Computed values

tetragonal (P42/nmc) Hf0.5Zr0.5O2 with Al on 3.12% of the cation sites, Ga on 3.12% of the cation sites and compensating vacancies on 1.56% of the O sites, stress-free, one quasi-random Hf15Zr15AlGaO63 cell | r2SCAN meta-GGA (remark: not checked against measurements) | shortest pseudocubic lattice parameter: 5.065 Å | length of the middle pseudocubic axis: 5.074 Å | longest pseudocubic lattice parameter: 5.206 Å
wurtzite Al0.67Sc0.33N(0001) film sandwiched between two Al(111) electrodes under short-circuit boundary conditions, 8 cation planes thick, ordered alloy with zigzag chains of the rarer cation, fcc Al strained to fit the film, abrupt single-domain model, with 1 N removed and 1 O added for each outermost cation at its top interface | LDA on r2SCAN+rVV10 geometries (remark: not checked against measurements; an electrode reconstructed) | areal energy difference ΔE/A (polarised up minus polarised down): 0.11 J/m2
pristine am-InGaZnO4 surface, C atom (in C2H6N; bonded to 3 H and N; one of 2 alike) of reacted Ti(NMe2)4 (split into C6H18N3Ti (on O and Zn) and C2H6N (on Ga)), coverage 0.86 per nm² | r2SCAN on r2SCAN+rVV10 geometries (remark: one small patch, and a learned potential made the glass; other products may be lower) | ground-state Bader charge of C: 0.31 e | Q_Bader of C (final state, incl. core-hole charge): -0.78 e | Bader electrons gained by the adsorbate upon core-hole creation (overestimates the charge transfer): 0.13 | spread of initial-state C 1s binding-energy shifts over like sites (maximum minus minimum): 0.08 eV
gaseous WFCl2, name: dichlorofluorotungsten | ωB97M-V//ωB97X-D3(BJ) | W 5d contribution to the orbital from which the electron is removed in vertical ionisation: 79 % | F 2p contribution to the orbital from which the electron is removed in vertical ionisation: 10 % | Cl 3p contribution to the orbital from which the electron is removed in vertical ionisation: 8 % | hole-orbital RMS radius (vertical ionisation): 1.4 Å
gas-phase reaction [AlCl2(SH)]2 → 2 AlCl2(SH) | PBE0-D3(BJ) (remark: not checked against measurements) | 298 K dissociation enthalpy: 180.8 kJ mol⁻¹ | molar reaction entropy Δ_rS_m at 298 K and 1 bar: 204 J/(mol K)
silicon nitride wet-etch step in which aqueous H3O⁺ breaks the Si-N bond of the model cluster Si(NH2)2F-NHSiH3 by acid hydrolysis, 1 further explicit water, etchant at 1 mol/L, associative path | ωB97M-V/SMD//B3LYP-D4 (remark: this method missed its lab check; the change with temperature is unreliable; probably overstates the barrier, as another protonated group would leave first; with so few waters the separated reactants lie too high, so the etchant seems too reactive; ωB97M-V's Si-N barriers are far below those from measured etch rates) | largest free energy barrier at 80 °C measured from the reactants or any preceding minimum: 76.6 kJ mol⁻¹ | log10(k_Eyring/s⁻¹) per bond at 80 °C with 1 mol/L etchant: 1.5 | largest free energy barrier at 160 °C measured from the reactants or any preceding minimum: 79.5 kJ mol⁻¹ | log10(k_Eyring/s⁻¹) per bond at 160 °C with 1 mol/L etchant: 3.4
Ru(10-15) with adsorbed CH3C(C)C(CH)CH2 | RPBE//rev-vdW-DF2 (remark: the same calculation in rev-vdW-DF2 missed its lab check) | E_f (vs. CH4(g), H2(g)): 6.75 eV
gas-phase reaction Ru(chd)(CO)3 → Ru(CO)3 + chd, chd: 1,3-cyclohexadiene | a collision-limit estimate on ωB97M(2)//PBE0-D3(BJ) (remark: not checked against measurements) | upper-bound log10 k(p→∞) at 200 °C, with k in s⁻¹: -13.0 | upper-bound log10 k(p→∞) at 300 °C, with k in s⁻¹: -7.1 | upper-bound log10 k(p→∞) at 400 °C, with k in s⁻¹: -3.0
gaseous CuH2⁺, singlet, rearranged, cation of: copper dihydride | ωB97X-D3(BJ) | minimum internuclear distance r_min(Cu–H): 1.786 Å | H-Cu-H bond angle: 25 deg
B2H6 on bare NiSi(010), Miller indices referred to the Pnma cell with b as the short axis, coverage 0.89 per nm², intact | r2SCAN+rVV10 (remark: the thin slab distorts; the surface is metastable, as it has a lower form; at best metastable, as a reacted form is lower in r2SCAN+rVV10; a bond of the surface opens) | Bader net charge on the adsorbed molecule or its fragments: -0.10 e | work function change upon adsorption: -0.19 eV
non-crystalline Al2O3 with 7.2 surface OH groups per square nanometer, dicarbonyl(methylcyclopentadienyl)(nitrosyl)molybdenum adsorbed, 1.11 nm² cell | transition-state theory on r2SCAN+rVV10 (remark: not checked against measurements; one patch of a glass that a learned potential made; the slab has a lower form) | molecular desorption activation energy from the local Arrhenius slope at 250 °C: 0.99 eV | log10 of the attempt frequency for molecular desorption in s⁻¹ at 250 °C: 18.5 | log10 of the first-order rate constant for molecular desorption in s⁻¹ at 150 °C: 6.7 | log10 of the first-order rate constant for molecular desorption in s⁻¹ at 250 °C: 8.9 | log10 of the first-order rate constant for molecular desorption in s⁻¹ at 350 °C: 10.4 | log10 of the first-order rate constant for molecular desorption in s⁻¹ at 450 °C: 11.5
vanadium and nitrogen co-doped monoclinic HfO2 (P21/c) with cation-site and anion-site dopant fractions of 6.25% and 3.12% respectively, stress-free, one quasi-random Hf30V2O62N2 cell | DFT-LDA (remark: not checked against measurements) | mean optical dielectric constant: 5.24
SiHI3* → SiHI2* + I* on the Si-terminated Mo3Si(110) surface | rev-vdW-DF2 (remark: this method missed its lab check; it probably has a faster way to split) | reaction barrier measured from the adsorbed reactant: 0.36 eV | saddle-point energy with respect to the gaseous reactant: -1.94 eV
pristine tungsten (110) substrate, surface W atom (bonded to H and 10 W, and to C of the adsorbate; level with the adsorbate-free surface's top heavy atom; one of 2 alike) beside reacted EtI (split into C2H5 (on W) and I (on W)), coverage 0.88 per nm² | r2SCAN+rVV10 (remark: other products may be lower) | d_W-H: 2.19 Å | minimum W–W bond length: 2.66 Å | largest bonded W–W distance: 3.17 Å | W–C bond length to the adsorbate: 2.30 Å
3C-SiC, interstitial As atom (As_i), charge +5, no free-carrier scattering, 1e20 defects/cm³, 300 K, relaxation-time approximation | r2SCAN + T-matrix and Boltzmann transport (remark: this method missed its lab check on dopants that give free carriers; the defect's scattering is probably a little low; may not be converged in the phonon mesh) | phonon frequency at 50% thermal conductivity accumulation: 1.9 THz | phonon mean-free-path threshold below which 50% of heat conduction occurs: 4000 nm
calcium and hafnium co-doped AlN, hexagonal BN-like polymorph with planarity enforced, 16.7% and 16.7% of cation sites respectively, stress-free, one quasi-random Al32Ca8Hf8N48 cell | r2SCAN+rVV10 | volume per cation: 22.99 Å^3 | c/a: 1.263
amorphous phase of TiO2, one H2 molecule, at one cell's lowest site, centred 2.29 Å from the nearest atom of the undisturbed glass, closest contact H to O 2.23 Å | r2SCAN on r2SCAN+rVV10 geometries (remark: not checked against measurements; a learned potential made the glass) | solution energy (relative to the free gas, negative if bound): 0.30 eV
gas-phase dissociative ionization e⁻ + SnH2Ph → SnHPh⁺ + H + 2 e⁻ | r2SCAN-D4//ωB97X-D3(BJ) (remark: not checked against measurements) | thermochemical onset at 0 K: 9.71 eV
hexagonal LaGa2 (space group P6/mmm) | DFT (PBEsol) (remark: the lattice has imaginary phonons at 295 K in one or more functionals) | unit cell dimension a: 4.275 Å | c-axis lattice parameter: 4.377 Å; vs observed: a = 4.33, c = 4.41 Å (AlB2 type (C32))
gaseous Ga(acac)3⁺, doublet, cation of: tris(acetylacetonato)gallium | ωB97X-D3(BJ) | zero-point energy EZP: 9.264 eV
In2O3 (amorphous), O atom (bonded to 3 In; 2.37 Å from the defect) at interstitial H (charge -1; as H on metal; nearest metals In at 1.8 Å, In at 2.0 Å, In at 2.5 Å, In at 3.3 Å and In at 3.7 Å) | r2SCAN meta-GGA (remark: not checked against measurements; a learned potential made the glass; usually not the lowest form at this charge; without the cell's charged background, about 0.2 eV higher per unit of positive charge; with the core hole its sign may differ) | O 1s BE shift (initial state only) vs. mean O BE of the defect-free film: -0.50 eV | O 1s binding energy shift in the initial-state approximation, relative to the same atom without the defect: -0.36 eV
reaction CoH(CO)(g) + e⁻ → Co(CO)⁺(g) + H(g) + 2e⁻ | PBE0-D3(BJ)//ωB97X-D3(BJ) (remark: not checked against measurements) | thermochemical onset at 0 K: 9.78 eV
180° DW on (10-10) in wurtzite-type Al0.926Y0.037B0.037N, the zigzag inversion boundary IDB*, one random arrangement of 216 sites | r2SCAN+rVV10 | a_single-domain: 3.112 Å | c (single domain): 4.967 Å
CH2NH2* → CHNH2* + H* on the Al-terminated Al3Ti(110) surface | rev-vdW-DF2 (remark: this method missed its lab check) | reaction barrier measured from the adsorbed reactant: 1.00 eV